Computed values

NaEr(PO₄)F (C2/m, no. 12) (at 300 K) was studied in r2SCAN, where its phonon frequency below which 50% of the heat is carried for a grain size of 100 nm equals 66 1/cm and its phonon frequency below which 90% of the heat is carried for a grain size of 100 nm equals 266 1/cm. Within r²SCAN+U, MgV₄O₉ (P4/n, no. 85) (remark: without LO-TO splitting) is found to have a highest Γ-point phonon frequency of 1015 1/cm.